Computed values

SnCl$_{2}$F$_{2}$ [I4/mmm] by rev-vdW-DF2 -> cell volume per atom 24.3 A^3/atom